## cadmium zinc telluride CdZnTe2 (I-42d), F at the Te position, optimal growth conditions for forming the defect
r2SCAN+rVV10 with HSE06 band edges results
defect formation energy of the +1 charge state for EF at the valence band edge: 0.70 eV
defect formation energy of the 0 charge state for EF at the valence band edge: 2.06 eV
defect formation energy of the -1 charge state for EF at the valence band edge: 2.83 eV
defect formation energy of the -2 charge state for EF at the valence band edge: 5.25 eV

## CuAlSeS (I212121), Cu vacancy
r2SCAN with HSE06 band edges results
trap level Et − Ev (0/−1): 0.15 eV
trap depth Ec − Et (0/−1): 2.47 eV

## Ag2Zn0.25Fe0.75SiS4 (Pc), statistically disordered mixed crystal
DFT-HSE06 results
calculated band gap Eg: 2.85 eV

## Ge2Te3 (P-31m), neutral Ge vacancy, site 2e at 0 0 0.17, Ge-rich
r2SCAN+rVV10 results
unrelaxed defect formation energy: 2.60 eV

## Y-Sn compound YSn2 (Cmcm), (001) surface, top layer YSn2, then YSn2
DFT-r2SCAN results
surface energy σ: 0.99 J/m^2

## Mg2ZnO3 (P-3m1), Er on Zn's site
DFT-HSE06 results
remark: 4f levels left out
trap level Et − Ev (+1/0): 4.94 eV
trap depth Ec − Et (+1/0): 0.03 eV

## Pb3ZrTi2O9 (Pmm2), (100) surface, ending in Pb3O3 over ZrTi2O6, from the bulk band edges
DFT-HSE06 results
VBM depth below vacuum: 5.28 eV

## vanadium oxide V6O11 (P-1), (102) surface, top layer V2O2, then O
DFT-r2SCAN results
outward shift δz of outer V atoms with respect to mid-slab: -0.20 Å

## Al2Cu2TeSe3 (C2), vacancy on the Te sublattice, optimal growth conditions for forming the defect
r2SCAN with HSE06 band edges results
midgap formation energy: 2.71 eV

## ZnBeGe2As4 (I-42m), vacancy on the As sublattice
r2SCAN with HSE06 band edges results
remark: further charges may be stable
unpaired-spin count for q = 0: 1

## Bi4O9B2 (P21/c)
DFT-r2SCAN results
E above hull: 0.0 meV atom⁻¹
E_coh: 4.90 eV per atom
ρ: 8.12 g/cm^3
formation energy per atom including spin-orbit coupling: -1.635 eV per atom

## BaSb2F12 (P-1), S on F's site, site 2i at 0.24 0.4 0.55
r2SCAN+rVV10 with HSE06 band edges results
remark: further charges may be stable
luminescence band width at room temperature for capture of a hole by the defect with charge -1: 0.73 eV